Computed values

According to Meep, on r²SCAN, YZrN2 (R-3m) has a dense L/S contrast of the mask of 99.8 % and a mask-induced best-focus difference between two pitches of 13.1 nm.

According to phonons alone in r²SCAN, at 300 K, cubic MgZr$_{3}$ (Pm$\bar{3}$n) has an electron MFP at 300 K of 2.7 nm and an intrinsic (phonon-limited) resistivity ρ at 300 K of 80.22 micro-ohm cm.

At the evGW0 level, ZnHfN2 (P3m1) shows a calculated VBM–CBM gap of 3.50 eV.

At the r²SCAN+U level, the (10-14) surface of FeIn(BO3)2 (R-3) shows a surface energy per unit area of 0.88 J m⁻².

At the r2SCAN meta-GGA level, cubic NaCd$_{3}$O$_{4}$ (Pm$\bar{3}$m) shows a modulus of rigidity (G) of 50 GPa and an elastic modulus of 132 GPa.

According to an index that was given by hand, spinel CuCr$_{2}$Se$_{4}$ (gap: HSE06, wavelength: 193, period: 100, width: 30, height: 150) (remark: with an index that was given by hand) has a polarization extinction ratio (PER) of the wire grid at 193 nm of 15.2 dB, a WGP transmittance at 193 nm of 27 %, an optical constant n of the film at a wavelength of 193 nm of 1.31 and a k$_{film}$(193 nm) of 1.87.

According to r2SCAN meta-GGA, hexagonal Y$_{3}$PdAl$_{3}$Si$_{2}$ (P$\bar{6}$2m) has a ρ$_{calc}$ of 4.86 g/cm3, a formation energy with respect to competing phases of -26 meV atom⁻¹, an atomization energy per atom of 4.91 eV/atom and a density of states at the Fermi energy of 0.37 per eV per atom.

According to r²SCAN, with independent particles, tetragonal BaY$_{2}$O$_{2}$ (I4/mmm) has a k$_{film}$(365 nm) of 0.72 and an optical constant n of the film at a wavelength of 365 nm of 1.31.